Within RPBE//rev-vdW-DF2, SiH3N(CH3)2(ad) → SiH2N(CH3)2(ad) + H(ad) on RuSi(110) (CsCl prototype, Ru/Si-terminated) with N(CH3)2 precoverage 4.1 nm⁻² (0.97 nm² cell) (remark: the surface itself rearranges; the layer rearranges into a higher form than its reference, and a lower one may exist; an earlier saddle may be higher; the top lies below the separated reactants or products) is found to have an apparent activation energy relative to the gas-phase reactant of 0.76 eV and a TS energy shift, covered minus clean surface, gas-referenced of 1.49 eV.

Within r²SCAN+rVV10, V adatom on a free-standing 1T-TiS2 monolayer with a nearest-neighbour S divacancy across the layer, one vacancy in the top and one in the bottom face (at its deepest site) (remark: a lower state that displaces an atom of the sheet isn't counted) is found to have a distance of the atom from the monolayer mid-plane of 1.23 Å, a QB(V) of 1.21 e, a minimum V–S separation of 2.26 Å and a minimum V–Ti separation of 2.63 Å.